DFT results

Within PW91, tetragonal TaCo<sub>2</sub>Al (P4/mmm) is found to have a theoretical band gap of 0.00 eV.
Within PBE, orthorhombic HfZr<sub>2</sub>TiO<sub>8</sub> (Cmm2) ((001) biaxial strain, ε = -1.5%) is found to have a theoretical smallest direct gap of 2.698 eV.
monoclinic In<sub>2</sub>GaAlN<sub>4</sub> (Pm) ((010) biaxial strain, ε = +1%) was studied in MACE-MPA-0 (machine-learned potential), where its cell volume per atom equals 13.6 A^3/atom.
Within r²SCAN, monoclinic Rb<sub>6</sub>ClBr<sub>5</sub> (C2/m) ((100) biaxial strain, ε = +0.5%) is found to have a m<sub>e</sub>* of 0.34 m0.
Within PBE+U, rhombohedral K<sub>4</sub>MnNi<sub>3</sub>F<sub>12</sub> (R-3m) is found to have a formation enthalpy of -2.74 eV atom⁻¹.
Within r²SCAN, trigonal Pb<sub>3</sub>C<sub>2</sub>Ge (P3m1) (at p = 2 GPa) is found to have a DOS near E<sub>F</sub> (about ±0.4 eV) of 0.201 states/eV per atom.
Within SevenNet-0 (machine-learned potential), tetragonal Nd<sub>2</sub>PdO<sub>4</sub> (I4/mmm) is found to have a cell volume per atom of 14.5 A^3/atom.
Within PBE, tetragonal RhCoAl<sub>2</sub> (P4/mmm) (ε_[100] = -1.5%, uniaxial) is found to have a DOS near E<sub>F</sub> (about ±0.2 eV) of 0.377 states/eV per atom, a Fermi-surface average of v<sub>F</sub> of 3.684 10⁵ m/s, an E<sub>strained</sub> − E<sub>unstrained</sub> of 2.528 meV per atom and a uniaxial stress σ (positive in tension) of -4.054 GPa.
Within HSEsol, rhombohedral BiSb<sub>3</sub>Se<sub>3</sub>Te<sub>3</sub> (R3m) ((001) biaxial strain, ε = -0.75%) is found to have a theoretical band gap of 0.25 eV.
tetragonal PtRhAl<sub>4</sub> (P4/mmm) was studied in LDA, where its DOS near E<sub>F</sub> (about ±0.2 eV) equals 0.432 states/eV per atom.
Within revPBE+D3, zinc blende SnC (at p = 4 GPa) is found to have a theoretical smallest direct gap of 0.952 eV.
Within PBE, monoclinic BeCd<sub>2</sub>HgTe<sub>4</sub> (Pm) is found to have a formation enthalpy of -0.32 eV atom⁻¹.